Simulation summary

BAl$_3$As$_4$ [Amm2] (-1.5% (100) biaxial strain) was studied in PBEsol, where its computed minimum direct energy gap equals 0.424 eV. Within PET-MAD-S 1.6 (machine-learned potential), Pb$_3$Si$_5$Ge$_8$ [Pmm2] is found to have an E$_f$ of 0.2 eV per atom. Within r²SCAN, PtHg2 [P4/mmm] (+3% uniaxial strain along [110], other dimensions held) is found to have an average nearest-neighbor distance of 2.844 angstrom, a shortest Pt–X distance (X in the first shell) of 2.844 angstrom and a first-shell Pt bond distance (max.) of 2.956 angstrom. MgSnO$_2$ [P3m1] was studied in PET-OMat-S (machine-learned potential), where its lowest ω$_{opt}$(Γ) (< 0 if imaginary) equals 90.19 cm-1. An isolated sheet of ordered In$_{0.75}$Ga$_{0.25}$Te$_{0.5}$Se$_{0.5}$ (uniaxially strained in-plane by -2%, normal to a shortest lattice vector) was studied in PBE+D3 (remark: doubtful), where its valence band maximum below the vacuum level equals 5.6 eV. InAl$_2$PAs$_2$ [Imm2] (+1.2% (010) biaxial strain) was studied in PBE, where its V/N equals 25 Å^3/atom. Within LDA, AlCu [P-6m2] (+1% uniaxial strain along [1-100]) is found to have a D(E) averaged from about 0.2 eV below to about 0.2 eV above E$_F$ of 0.228 states/eV per atom, a mean magnitude of the group velocity on the Fermi surface of 8.226 10⁵ m/s and an E(ε) − E(0) of 0.451 meV per atom. LiRhAl2 [Fm-3m] was studied in PET-OMAD-S (machine-learned potential), where its longitudinal wave velocity of the polycrystalline aggregate equals 6.113 km s⁻¹, its transverse sound velocity v$_t$ of the polycrystalline aggregate equals 3.306 km s⁻¹ and its Θ$_D$ (elastic) equals 463.1 K. Within PBE+U, MnV$_2$SnO$_6$ [P2$_1$/m] is found to have a computed E$_g$ sampled on the k-grid (possibly larger than the full-zone gap, set to 0 when less than 0.1 eV) of 0.85 eV. PbSnSeTe [P4/mmm] was studied in PET-OMat-S (machine-learned potential), where its V/N equals 32 Å^3/atom. Within PBE, TiTaNbC3 [P-3m1] (P-3m1 order with 33% unlike pairs) is found to have a D(E) averaged from about 0.4 eV below to about 0.4 eV above E$_F$ of 0.323 states/eV per atom. Within PBEsol, MnPtTe2 [Imm2] (+3.6% biaxial strain in the (001) plane) is found to have a V/N of 22 Å^3/atom. Within CHGNet 0.3.0 (machine-learned potential), MgZn$_2$O$_3$ [P3m1] (-1% (0001) biaxial strain) (remark: without LO-TO splitting) is found to have a highest-frequency Γ mode without LO–TO splitting of 572 cm-1. CaMn$_2$Se$_3$ [P$\bar{3}$m1] was studied in PET-OMat-S (machine-learned potential) (remark: not the ground state), where its Voigt–Reuss–Hill shear modulus equals 30.42 GPa, its VRH Young's modulus equals 77.89 GPa, its elastic stiffness coefficient c$_{11}$ equals 99.72 GPa, its elastic stiffness coefficient c$_{12}$ equals 41.54 GPa, its elastic stiffness coefficient c$_{13}$ equals 37.36 GPa and its elastic stiffness coefficient c$_{33}$ equals 100.2 GPa. Pd2Si [Fm-3m] was studied in PBE (remark: without LO-TO splitting), where its highest-frequency Γ mode without LO–TO splitting equals 303 cm-1. Within PBEsol, Sr$_2$LaTaO$_6$ [R$\bar{3}$] is found to have an electron effective mass m* of 0.67 m_e.